{"formula": "TaSi2", "sg": "P6_222", "case": "randomly distributed Ta_Si substitutional defects, 5.8 per 100 lattice sites, or 9% of the Si sites", "xc": "PBEsol", "typical nearest-neighbour Ta–Ta separation [Å]": 2.78, "typical separation of Ta from its nearest Si neighbour [Å]": 2.60, "typical nearest-neighbour Si–Si separation [Å]": 2.57}
{"formula": "Al3Ta", "sg": "I4/mmm", "case": "randomly distributed Al_Ta substitutional defects, D022 structure, 6.2 per 100 lattice sites, or 25% of the Ta sites", "xc": "PBEsol", "typical nearest-neighbour Ta–Ta separation [Å]": 3.82, "typical separation of Ta from its nearest Al neighbour [Å]": 2.72, "typical nearest-neighbour Al–Al separation [Å]": 2.72}